{"compound": "bare Si0.5Ge0.5(100), with buckled dimers (p(2×2))", "system": "surface Ge atom (bonded to 3 Si, and to Hf of the adsorbate; 0.3 Å below the adsorbate-free surface's top heavy atom) beside intact adsorbed Hf(NMe2)4, coverage 0.82 per nm²", "method": "r2SCAN+rVV10", "remark": "one random arrangement of the alloy; a bond of the surface opens", "Ge-Si bond length (min) [Å]": 2.42, "max. Ge-Si bond distance [Å]": 2.45, "Ge–Hf bond length to the adsorbate [Å]": 2.98}